First-principles data

formula	space group	theory	mean atomic volume [A^3/atom]
cubic CoGe	Pm-3m, no. 221	AM05	11.9